First-principles data

At the r2SCAN + one-dimensional multiphonon theory with HSE06 coupling level, O-site Te in m-HfO2 (O site surrounded by 4 Hf atoms averaging 2.20 Å away, m_tot(q = +3) = 1 μB, m_tot(q = +2) = 0 μB, q = +2 not in its ground-state configuration) (remark: it has rearranged away from the named sites; one charge is never the lowest (negative U); the host also self-traps holes; the repulsion is overstated; such values missed their lab check badly, and real capture can be far faster) shows a σp (direct multiphonon, 300 K, q = +2) of 2.6e-22 cm².